Computed values

We ran PBEsol on rescaled r2SCAN geometries on a free-standing [0001] NW (diameter 1.24 nm) of Os (osmium) [#194] (37 atoms per unit cell) (remark: not checked against measurements) and found that its excess energy with respect to bulk at 0 K is 1.224 eV per atom and its (E − E_bulk)/A at 0 K (A the nominal surface area) is 4.35 J/m2.

We ran scalar-relativistic CCSD(T) on an isolated pair of neutral Se and Mo atoms (lowest electronic state found, relative to the separate atoms) (remark: not checked against measurements) and found that its pair potential V(r) at r = 1 Å is 170.6 eV, its pair potential V(r) at r = 1.1 Å is 110.4 eV, its pair potential V(r) at r = 1.3 Å is 45.77 eV, its pair potential V(r) at r = 1.4 Å is 28.34 eV, its pair potential V(r) at r = 1.5 Å is 16.66 eV and its pair potential V(r) at r = 1.6 Å is 9.031 eV.

We ran ωB97M-V//ωB97X-D3(BJ) on gaseous Ni(EtCp)H (name: (ethylcyclopentadienyl)hydridonickel) (remark: spin-contaminated) and found that its energy of the relaxed cation relative to the cation at the neutral geometry is -0.49 eV.

We ran r2SCAN+rVV10 on SiF4 adsorbed on hydroxylated α-Al2O3(0001) with 15.3 × 10¹⁴ bridging OH per cm² (molecular adsorbate, areal density 0.73 nm⁻²) (remark: a bond of the surface opens) and found that its shortest interfacial Si-O bond, adsorbate Si to substrate O is 1.72 Å, its shortest hydrogen bond donated by surface O-H groups, H···F distance is 1.76 Å and its largest change in d(Si–F) from the free to the adsorbed molecule is 0.121 Å.

We ran PBEsol + non-self-consistent spin-orbit coupling on rescaled r2SCAN geometries on a freestanding 1.41-nm-thick (110)-oriented thin film of Nb (niobium) [#229] (6 atomic layers thick, [001] transport direction, T = 300 K) (remark: not checked against measurements) and found that its conductance per unit width in the ballistic limit (Fermi energy shifted by -0.2 eV) is 33.9 G₀/nm, its conductance per unit width in the ballistic limit (Fermi energy shifted by -0.1 eV) is 32.4 G₀/nm, its conductance per unit width in the ballistic limit (Fermi energy shifted by +0.1 eV) is 28.5 G₀/nm and its conductance per unit width in the ballistic limit (Fermi energy shifted by +0.2 eV) is 26.1 G₀/nm.

We ran r2SCAN+rVV10 on a substrate-free HfO2 film 8 cation layers thick, cut parallel to the (112) plane of the tetragonal P42/nmc crystal (indices referred to a 3.6 × 3.6 × 5.2 Å cell, in-plane lattice parameters optimized, as-cut areas used, clean surfaces) (remark: not checked against measurements; the film left that phase as it relaxed, and what it became depends on the search) and found that its average surface M–O_2c bond length is 2.00 Å, its average q_Bader of surface O bound to 2 cations is -1.24 e, its average surface M–O_3c bond length is 2.11 Å and its average q_Bader of surface O bound to 3 cations is -1.30 e.

When Al substitutional at the Mo site of freestanding single-layer 2H-MoS2 is calculated with r2SCAN+rVV10 (remark: not checked against measurements), the energy to form the neutral defect, taking Al(fcc) and Mo(bcc) as reference states is 3.18 eV.

When interstitial Pd in ZrO2 [P42/nmc] is calculated with G0W0 from r2SCAN + r2SCAN relaxation energies (remark: a lower state may be missing; less sure for a partly filled d or f shell; the host's gap may be too narrow; not converged with the cell's size; not checked against measurements), the E(2+/1+) - E_VBM is 2.90 eV and the E(1+/0) - E_VBM is 3.32 eV.

When a Zn atom (bonded to 4 O; 3.29 Å from the defect) at interstitial H (charge -1; as H on metal; nearest metals Zn at 1.7 Å, Zn at 1.8 Å, In at 2.7 Å, Zn at 2.7 Å and Zn at 2.9 Å) in non-crystalline In-Zn oxide of metal composition In:Zn = 1:3 is calculated with HSE06 on r2SCAN geometries (remark: such values missed their lab check; a learned potential made the glass; usually not the lowest form at this charge), the ⁶⁷Zn NQCC (C_Q) is -16.9 MHz.

We ran r2SCAN with HSE06 band edges on substitutional Fe on the Al site in InAl7N8 [#8] (ordered alloy structure, 2a position with 4 bonds to N averaging 1.91 Å in the host, μ − μ(element) = -0.05 eV for Fe and -3.06 eV for Al) (remark: not checked against measurements) and found that its defect formation energy at the valence band maximum (q = +2) is -0.52 eV, its defect formation energy at the valence band maximum (q = +1) is -0.42 eV, its defect formation energy at the valence band maximum (q = 0) is 0.42 eV, its defect formation energy at the valence band maximum (q = -1) is 3.75 eV, its defect formation energy at the valence band maximum (q = -2) is 9.00 eV and its formation energy with the Fermi level at midgap is 0.42 eV.

When polar orthorhombic (Pca21) HfO2 with Si on 6.25% of the cation sites (stress-free, one quasi-random Hf30Si2O64 cell, single domain, axis 1 the long one and 3 along the polarization as counted from fluorite) is calculated with r²SCAN (remark: not checked against measurements), the C11 is 258 GPa, the C22 is 392 GPa, the C33 is 377 GPa, the C23 is 135 GPa, the C13 is 61 GPa and the C12 is 114 GPa.

We ran r2SCAN with semicore states on a Ga atom (bonded to 5 O at 1.85 to 2.07 Å) in non-crystalline In-Ga oxide of metal composition In:Ga = 1:1 (quenched, defect-free, sample ID 1) (remark: such values missed their lab check; a learned potential made the glass; the sign means little, as η is near 1) and found that its ⁷¹Ga quadrupole coupling C_Q (eQV_zz/h) is -19.1 MHz.